Simulation summary

[r2SCAN meta-GGA] tetragonal Ti-Cu-Al compound Ti2CuAl2 [I4mm, No. 107], -2% equibiaxial strain in (001): DOS within ~0.2 eV of E_F = 0.629 states/eV per atom, ΔE vs. the undeformed cell = 6.426 meV/atom, mean in-plane stress (negative in compression) = -3.228 GPa
[r2SCAN meta-GGA] tetragonal lanthanum iridium rhodium germanide La2Ir3RhGe4 [P-4m2, No. 115], at 10 gigapascals (remark: doubtful: the k-mesh, or the interpolation on it, may be too coarse): DOS within ~0.2 eV of E_F = 0.511 states/eV per atom
[r2SCAN+D3(BJ)-ATM] gamma-TiCu, +1.5% [001]/[100] shear strain: DOS within ~0.2 eV of E_F = 0.575 states/eV per atom, avg. Fermi velocity v_F = 3.913 10⁵ m/s, ΔE vs. the undeformed cell = 0.876 meV/atom, σ_shear = 1.363 GPa
[r2SCAN+rVV10] Ti3Ni2Si3Ge [Cm]: DOS within ~0.2 eV of E_F = 0.432 states/eV per atom
[TPSS] rhombohedral LaYSbP [R3m, No. 160]: DOS within ~0.2 eV of E_F = 0.161 states/eV per atom, avg. Fermi velocity v_F = 5.461 10⁵ m/s
[rev-vdW-DF2] ZrNiSb [Cmcm]: DOS within ~0.2 eV of E_F = 0.714 states/eV per atom
[r2SCAN meta-GGA] hexagonal Zr-Sn compound Zr2Sn [P63/mmc, No. 194] (remark: doubtful): DOS within ~0.2 eV of E_F = 0.298 states/eV per atom
[vdW-DF2] Sn5C2Si3 [Imm2]: DOS within ~0.2 eV of E_F = 0.241 states/eV per atom
[PBEsol+SOC] trigonal barium gadolinium selenide BaGd2Se3 [P-3m1, No. 164] (remark: not the ground state): DOS within ~0.2 eV of E_F = 1.263 states/eV per atom, maximum site-projected spin moment = 6.611 Bohr magnetons, magnitude of the largest atomic orbital magnetic moment = 0.259 Bohr magnetons
[DFT (PBEsol)] Cr2Pt2AgAu3 [Fmmm]: DOS within ~0.2 eV of E_F = 0.663 states/eV per atom, DOS spin polarization near E_F = 80.99 %, arithmetic mean of the Voigt and Reuss shear moduli = 56.47 GPa, modulus of elasticity (Hill average) = 153.6 GPa, maximum site-projected spin moment = 3.547 Bohr magnetons, Poisson's ratio (Hill) = 0.360
[DFT (PBEsol)] hexagonal Sc-Pd-Zn-Ga compound Sc3Pd2Zn3Ga [P-6, No. 174] (remark: doubtful): DOS within ~0.2 eV of E_F = 0.618 states/eV per atom
[DFT (PBEsol)] Mg4CuO5 [Immm] (remark: doubtful: the average over energy may be far from the value at the Fermi level itself, and can even change the other way): DOS within ~0.2 eV of E_F = 0.323 states/eV per atom
[r2SCAN+D3(BJ)] monoclinic zirconium tantalum telluride Zr2TaTe6 [C2/m, No. 12], +4.5% [100]/[010] shear strain: DOS within ~0.2 eV of E_F = 0.432 states/eV per atom, ΔE vs. the undeformed cell = 4.436 meV/atom, σ_shear = 1.060 GPa
[optB86b-vdW] cubic Nb-Al-Ga compound Nb6AlGa [Pm-3, No. 200], using the Nb6AlSn cell parameters: DOS within ~0.2 eV of E_F = 1.532 states/eV per atom
[DFT-LDA] hexagonal Zr4SnC2Se [P-6m2, No. 187], -1.5% equibiaxial strain in (0001): DOS within ~0.2 eV of E_F = 0.343 states/eV per atom
[LDA (VWN)] rhombohedral magnesium germanide MgGe2 [R-3m, No. 166]: DOS within ~0.2 eV of E_F = 0.268 states/eV per atom, avg. Fermi velocity v_F = 7.913 10⁵ m/s
[DFT (PBEsol)] tetragonal neptunium [P4/nmm, No. 129], +3.6% equibiaxial strain in (001): DOS within ~0.2 eV of E_F = 2.761 states/eV per atom, avg. Fermi velocity v_F = 1.729 10⁵ m/s, ΔE vs. the undeformed cell = 61.41 meV/atom, mean in-plane stress (negative in compression) = 12.68 GPa
[OFR2] orthorhombic cobalt zirconium nickel silicide CoZrNi2Si4 [Pmm2, No. 25], using the CoPtNi2Si4 cell parameters: DOS within ~0.2 eV of E_F = 0.491 states/eV per atom
[PBEsol+SOC] PdCuSn [P4/nmm]: DOS within ~0.2 eV of E_F = 0.426 states/eV per atom
[DFT-LDA] tetragonal molybdenum tin silicide Mo6SnSi [P4/mmm, No. 123]: DOS within ~0.2 eV of E_F = 0.877 states/eV per atom
[LAK] tetragonal WMoGeSi3 [P4mm, No. 99], +0.75% equibiaxial strain in (001): DOS within ~0.2 eV of E_F = 0.070 states/eV per atom
[MS1] cubic Mn-Co compound MnCo [Pm-3m, No. 221], +3% [001] uniaxial strain: DOS within ~0.2 eV of E_F = 0.707 states/eV per atom, avg. Fermi velocity v_F = 3.794 10⁵ m/s, DOS spin polarization near E_F = 79.24 %, maximum site-projected spin moment = 3.029 Bohr magnetons, ΔE vs. the undeformed cell = 7.471 meV/atom, σ_uniaxial (tensile > 0) = 6.266 GPa
[HSE06 hybrid DFT] SrAu2GaAl [I-4m2], on the lattice of SrPt2GaAl: DOS within ~0.2 eV of E_F = 0.422 states/eV per atom
[MGGAC] monoclinic Y2WMoGe2C [Cm, No. 8], -3% [001] uniaxial strain (remark: doubtful: the average over energy may be far from the value at the Fermi level itself, and can even change the other way): DOS within ~0.2 eV of E_F = 0.262 states/eV per atom
[PBEsol+SOC] cubic perovskite BaNpO3 (remark: doubtful): DOS within ~0.2 eV of E_F = 0.864 states/eV per atom
[DFT (PBEsol)] IrNiSi [P4/nmm]: DOS within ~0.2 eV of E_F = 0.780 states/eV per atom
[vdW-DF2] monoclinic Ba-Mg-Ag-Sn compound Ba4MgAgSn4 [Cm, No. 8], +6.75% [100]/[010] shear strain: DOS within ~0.2 eV of E_F = 0.475 states/eV per atom
[DFT (PBEsol)] WAu4 [I4/m]: DOS within ~0.2 eV of E_F = 0.950 states/eV per atom, arithmetic mean of the Voigt and Reuss shear moduli = 38.60 GPa, modulus of elasticity (Hill average) = 109.0 GPa, stiffness matrix element C11 = 249.3 GPa, stiffness matrix element C12 = 189.2 GPa, stiffness matrix element C13 = 187.4 GPa
[WC] B2 NiMn [Pm-3m, No. 221], uniaxial ε_[001] = +2%, ε_⊥ = 0: DOS within ~0.2 eV of E_F = 0.782 states/eV per atom, avg. Fermi velocity v_F = 3.248 10⁵ m/s, DOS spin polarization near E_F = -63.63 %, maximum site-projected spin moment = 3.356 Bohr magnetons
[GAM] orthorhombic lanthanum nickel palladium nitride La4NiPdN4 [Cmmm, No. 65], +3.6% equibiaxial strain in (001): DOS within ~0.2 eV of E_F = 0.244 states/eV per atom
[DFT-LDA] triclinic Li2IrBr2Cl4 [P-1, No. 2], -1% equibiaxial strain in (001): DOS within ~0.2 eV of E_F = 0.743 states/eV per atom
[r2SCAN meta-GGA] monoclinic niobium molybdenum telluride NbMo2Te6 [C2/m, No. 12]: DOS within ~0.2 eV of E_F = 0.304 states/eV per atom